Calculated properties

monoclinic Cr2N5Zr3 in No. 12, neutral chromium-site vacancy, relative to the pure elements, supercell of 30 atoms / DFT (r2SCAN) / defect formation enthalpy ΔHf 0.18 eV
Mg2Zn4S5Te in P3, neutral Zn vacancy (next to 4 S), 36-atom cell, from the pure elements / N12 (remark: doubtful: it includes the strain energy of another functional's geometry) / defect formation enthalpy ΔHf 4.32 eV
tetragonal Ni2PdPtSi2 in No. 99, neutral nickel on the platinum site, relative to the pure elements, supercell of 24 atoms / rVV10 (remark: doubtful: it includes the strain energy of another functional's geometry) / defect formation enthalpy ΔHf 0.42 eV
CuO in I4/m, neutral Cu vacancy, 32-atom cell, O-rich / DFT-PBEsol / defect formation enthalpy ΔHf -0.07 eV